Calculated properties

Compound	Space group	System	Method	Calculated largest eigenvalue gap in the neighborhood of the Fermi level [eV]	Calculated E_LUMO − E_HOMO [eV]
Hf3S6Se2Zr	#8	neutral Se-on-S antisite (Se_S) (site 4 of 6), supercell size: 24 atoms	PBE+D3(BJ)	0.376	0.376